r²SCAN+rVV10 run on Pb2Sn6Se7S in Cm, +1% biaxial strain in the (010) plane finished: longest Se bond length in the first coordination shell = 3.235 angstrom, lattice strain Δd/d_0 of the (010) planes = -0.548 %
CAM-B3LYP run on OsC₄O₄ in Ibam finished: calculated electronic band gap = 5.97 eV
r²SCAN-L run on Nb₂Mn₃Al in P4/mmm (remark: doubtful: it includes the strain energy of another functional's geometry) finished: ΔE_f = -0.14 eV per atom
HISS run on CaH₂Se₂ in P3̄m1, on the lattice of CaH2S2 finished: calculated smallest direct gap = 4.317 eV
OFR2 run on PdNi₂AuIn₂ in Cmmm finished: calculated electronic band gap = 0.00 eV
rVV10 run on NbCr₄Al₃ in P4/mmm finished: average volume per atom = 14.4 Å3/atom
LDA run on NaGaSSe in P3m1 finished: density of states N(E) averaged over approximately E_F ± 0.2 eV = 1.046 states/eV per atom, mean Fermi speed = 2.277 10⁵ m/s
PBEsol run on PdNi₃Au₃In₃ in P3m1 finished: average volume per atom = 16.9 Å3/atom